First-principles data

Hf1 S2 in #166, under uniaxial strain of +0.5% in the [0001] direction / revTPSS / computed bandgap energy 1.10 eV; vs expt.: unstrained Hf1 S2 (P-3m1): band gap = 1.9 eV
Al4 In3 P7 in #160 / HSE / computed bandgap energy 2.00 eV
Al1 S6 Sc1 Zn3 in #160 / rVV10 / computed bandgap energy 0.24 eV
Hf2 Se6 Zr1 in #8 / evGW0@PBEsol / computed bandgap energy 1.26 eV
Br1 Cl2 P1 in #1, constrained to the AsCl2Br lattice / HISS / computed bandgap energy 3.75 eV
K1 Na1 Nb2 O6 in #6, under biaxial strain of -2.25% in the (001) plane / mTASK / computed bandgap energy 2.92 eV
K1 P1 Sr1 in #216 / DD-RSH-CAM / computed bandgap energy 2.24 eV
Al1 Ga2 In1 Sb4 in #160 / HSE / computed bandgap energy 0.61 eV
Cs4TlCl5 in I4, +1.2% uniaxial strain along [100] / N12-SX / computed bandgap energy 5.26 eV
Ag1 Ge1 Sb1 in #216 / r²SCAN / computed bandgap energy 0.00 eV
TiSiC2 in P-4m2, +1.6% uniaxial strain along [100] / N12-SX / computed bandgap energy 1.74 eV
Bi2 Ca2 Ge1 Pd4 Si1 in #38 / HSE / computed bandgap energy 0.00 eV
CsKGe2F6 in Pm / HISS / computed bandgap energy 5.10 eV
Ge6 Ta2 Ti1 in #21 / optPBE-vdW / computed bandgap energy 0.00 eV
Ir1 P1 S1 in #198 / SCAN / computed bandgap energy 2.18 eV
Sn2SSe3 in P-1 / HSE / computed bandgap energy 1.14 eV